Simulation summary

| Formula | System | Functional | Remark | Core-level C 1s binding-energy shift (relative to C bonded to 3 H and C in gaseous Ga(tBu)3, a mean over 9 such atoms) [eV] |
|---|---|---|---|---|
| α-cristobalite SiO2(101) surface with 4.9 single silanol groups per nm² | C atom (bonded to 3 H and C; one of 9 alike) of intact adsorbed Ga(tBu)3, coverage = 0.61/nm2 | PBEsol ΔSCF on r2SCAN+rVV10 geometries | not checked against measurements | -0.68 |